Computed values

Compound; Space group; System; Method; Remark; Result; observed
Ge3C2S2; P3; C_{i}× center, supercell size: 28 atoms, reference: pure elements; r2SCAN+D3(BJ); doubtful: it includes the strain energy of another functional's geometry; formation energy 1.20 eV; -
D023 zirconium trialuminide; I4/mmm; Zr_{Al}× center (site 2 of 3), simulation box of 32 atoms; PBEsol; -; "average outward relaxation of the first-neighbor shell around the defect 0.029 Å; maximum host-atom displacement Δr_max 0.055 Å"; -
Al4Pt3; C2/m; -; PBE; -; E_form -0.76 eV atom⁻¹; -
LiCuTi4S8; F-43m; -; PET-OMat-S (machine-learned potential); -; E_form -1.26 eV atom⁻¹; -
alpha-NaFeO2-type potassium bismuth sulfide; -; Ar_{i}× center, supercell size: 28 atoms, reference: pure elements; PBEsol; -; formation energy 2.21 eV; -
Mg2CdO3; P-3m1; P substituting for O (next to 3 Cd and 3 Mg), 1 in 12; PBE; doubtful; "total magnetization of the cell 0.375 μB; largest atomic spin magnetic moment 0.094 μB"; -
AuIn2Sb3(0 1 0) surface; Imm2; 7.0-Å-thick slab; r2SCAN+rVV10; -; density of states within about 0.2 eV of the Fermi energy 0.926 states/eV per atom; -
M'-yttrium tantalate; -; V_{O}× center (4-fold site), supercell size: 24 atoms, reference: pure elements; PBE; -; formation energy 5.88 eV; -
AlInPAs; I212121; -; SevenNet-l3i5 (machine-learned potential); -; average volume per atom 25.0 Å³/atom; -
Zr6CN5; P-3m1; -; AM05; -; density of states within about 0.4 eV of the Fermi energy 0.298 states/eV per atom; -
LaNbO4; I41/a; (001) surface, 8.8 Å film; rev-vdW-DF2; -; VBM depth below vacuum 7.00 eV; -
NiCoBr4; C2/m; 2D form, thickness of 2 layers; rev-vdW-DF2; -; largest atomic spin magnetic moment 2.367 μB; -
Ga3TeSe2; -; 2D form; PBE; -; VBM depth below vacuum 5.48 eV; -
La2NCl3; Ibam; N_{i}× center, supercell size: 24 atoms, reference: pure elements; PBEsol; -; formation energy 1.67 eV; -
half-Heusler TaFeSb; F-43m; -; PET-OMat-S (machine-learned potential); -; average volume per atom 17.6 Å³/atom; -
NbTa2C3; P-3m1; -; PBE; -; "cell length a 3.167 Å; lattice parameter c 7.764 Å"; -
ordered Sn0.5Si0.5O2(1 0 0) surface; Pmn2_1; 9.0-Å-thick slab; RPBE; doubtful: it includes the strain energy of another functional's geometry; surface formation energy 0.86 J/m²; -
Si2CGe; P3m1; Ga_{Si} center (next to 4 C), doped with 25% gallium; revPBE; -; density of states within about 0.4 eV of the Fermi energy 0.143 states/eV per atom; -
CdPdCa2; -; (010) surface slab, roughly 8 angstroms thick, using the ordered phase's crystallographic axes; PBE; -; workfunction 2.81 eV; -
ordered Sn0.25Ge0.75; R3m; V_{Ge}× center (next to 3 Ge and 1 Sn), Sn-rich environment, 28 atoms per supercell; PBE+D3(BJ); doubtful: it includes the strain energy of another functional's geometry; formation energy 1.16 eV; -
Ga2Al2P3Cl3; C2; -; PBEsol; without LO-TO splitting; highest optical phonon frequency at Γ 434 1/cm; -
ScBi3O4Se2; Amm2; -; LDA; doubtful: it includes the strain energy of another functional's geometry; E_form -1.62 eV atom⁻¹; -
silicon-II(0 0 1) surface; -; 6.6-Å-thick slab; BLYP; doubtful: it includes the strain energy of another functional's geometry; surface formation energy 0.49 J/m²; Si (Fd-3m): surface energy 1.23 J/m² ({111} implied)
Pd2TeSe2S; -; 2D form; HSE06; doubtful: the step to a band edge, which was taken from another method's bands, may not hold here; electron affinity 3.86 eV; -